OH- and H-passivated Si(100)-2×1 (one of each per dimer, OH lining one side of the row and H the other), surface Si atom (bonded to H and 2 Si, and to O of the adsorbate; 1.5 Å below the adsorbate-free surface's top heavy atom) beside reacted SO2 (inserted into a surface Si-Si bond), coverage 0.85 per nm²
functional: r²SCAN ΔSCF on r²SCAN+rVV10 geometries
remark: its lab check passed, but had no case like this; the surface is metastable, as it has a lower form; other products may be lower
BE(Si 2p3/2) relative to E_vac of the surface prior to adsorption (single-line experimental calibration): 104.72 eV
Si 2p3/2 chemical shift referenced to the substrate's own Si 2p3/2 line: 1.15 eV
initial-state contribution to the Si 2p3/2 core-level shift relative to the substrate peak: 0.58 eV
final-state term of ΔE_B(Si 2p3/2) relative to the substrate peak: 0.57 eV